Crystal & Theory & Surface energy [J m-2] & Φ [eV] \\
\hline
delta-Al3Pd2 & r²SCAN, for its lowest face & 1.37 & 4.42 \\